Computed values

binary-encounter-Bethe (BEB) theory on Hartree-Fock orbitals with an ωB97M-V threshold predicts that gaseous GaH2(OH) (name: dihydrido(hydroxo)gallium) (remark: not checked against measurements) has a total electron-impact ionization cross section at 100 eV of 5.37 Å², a total electron-impact ionization cross section at 200 eV of 4.55 Å², a total electron-impact ionization cross section at 500 eV of 2.93 Å² and a total electron-impact ionization cross section at 1000 eV of 1.88 Å².